With r²SCAN+rVV10, we obtain for RuO4 adsorbed on a full inhibitor layer of octylphosphonic acid (bound by OctPO3H2 → PC8H18O3* + ½ H2; 5.4 per nm²), less one molecule per cell, on bare Cu(111) (1.48 nm² cell) (remark: it binds more strongly between the inhibitors; the reference layer relaxed to a lower form) a d_min(Ru_molecule–H_inhibitor) of 3.10 Å, a z(Ru, precursor) − z(top heavy atom, undisturbed layer) of 1.6 Å and a net QTAIM (Bader) charge of the adsorbed species of -0.30 e.
Calculations on bis(ethylcyclopentadienyl)ruthenium adsorbed on a full inhibitor layer of butanethiol (bound by BuSH → C4H9S* + ½ H2; 5.7 per nm²) on (0001)-oriented Ru with a (2×2) superstructure of hcp-bound O (one O per four surface Ru atoms) (simulation cell cross-section 1.76 nm²) with r²SCAN+rVV10 yield a d_min(Ru_molecule–H_inhibitor) of 3.13 Å, a z(Ru, precursor) − z(top heavy atom, undisturbed layer) of 3.3 Å and a net QTAIM (Bader) charge of the adsorbed species of 0.01 e.